{"compound": "bare monoclinic HfO2(-111)", "system": "reaction Hf(Me2amd)* + H(Me2amd)(g) → Hf(Me2amd)2* + H* (on O) (Me2amd = N,N'-dimethylacetamidinate) at a top Hf atom (originally bonded to 6 O), 1.31 nm² cell", "method": "ωB97M-V//r2SCAN+rVV10", "remark": "not checked against measurements; a state may be metastable", "energy of reaction for ligand uptake [eV]": -1.15}